1. NaNbO3 (space group Pm-3m): r2SCAN meta-GGA minimum niobium–oxygen bond distance d_min 1.97 angstrom, minimum sodium–oxygen bond distance d_min 2.79 angstrom